O vacancy decorated with 2 H atoms near the amorphous HfO2/amorphous SiO2 interface, 0.8 Å deep in a-SiO2, measured from interface 1 | DFT (r2SCAN) (remark: one site in one model; a metastable level in HSE06; the same calculation in HSE06 missed its lab check) | ε(+2/+1) − E_VBM, a-HfO2 3.85 eV | ε(+1/0) − E_VBM, a-HfO2 0.60 eV